Computed values

When Rh3In2S2 shandite is calculated with r2SCAN meta-GGA, the V/N is 17.8 Å3/atom.
We ran HSE06 hybrid DFT on rhombohedral MgCu4S3Te2 in R3m and found that its V/N is 21.3 Å3/atom.
When trigonal Sr2CdO3 in P-3m1 is calculated with r2SCAN meta-GGA, the V/N is 15.6 Å3/atom.
We ran DFT-LDA on rhombohedral In4PAs2Sb in R3m and found that its V/N is 28.3 Å3/atom.